Calculated properties

compound; system; functional; remark; result
AlCpCl2 adsorbed on Al/Cu-terminated η2-CuAl(001) (axes b < c < a); -; detailed balance with unit sticking on RPBE//rev-vdW-DF2; the same calculation in rev-vdW-DF2 missed its lab check on binding energies; "lg(k_des/s⁻¹) at T = 200 °C 7.7; lg(k_des/s⁻¹) at T = 300 °C 9.3; lg(k_des/s⁻¹) at T = 400 °C 10.5"
Al/Ru-terminated RuAl(110) with adsorbed O2; -; detailed balance with unit sticking on optB88-vdW//rev-vdW-DF2; "the same calculation in rev-vdW-DF2 missed its lab check on binding energies; some starts fell apart, so it may be short-lived"; "lg(k_des/s⁻¹) at T = 200 °C -7.4; lg(k_des/s⁻¹) at T = 300 °C -3.3; lg(k_des/s⁻¹) at T = 400 °C -0.4"
AlHI2 on the Al-terminated (110) surface of D0₂₃ ZrAl3; -; detailed balance with unit sticking on rev-vdW-DF2; this method missed its lab check on binding energies; "lg(k_des/s⁻¹) at T = 200 °C -9.1; lg(k_des/s⁻¹) at T = 300 °C -4.5; lg(k_des/s⁻¹) at T = 400 °C -1.3"
Al(Me-amd)(CH3)2 adsorbed on Al-terminated θ-CuAl2(001); Me-amd: N,N'-dimethylacetamidinate; detailed balance with unit sticking on r2SCAN+rVV10//rev-vdW-DF2; "the same calculation in rev-vdW-DF2 missed its lab check on binding energies; some starts fell apart, so it may be short-lived"; lg(k_des/s⁻¹) at T = 200 °C 0.6